Calculated properties

When ruthenium on a lattice site (Ru_Mo) in molybdenum in No. 229 (1/32 substitution) is calculated with PBE, the lattice parameter along the a axis is 3.158 Å, the mean distance between the dopant and its 8 nearest neighbours is 2.756 Å and the relative change in volume per atom is -0.362 %.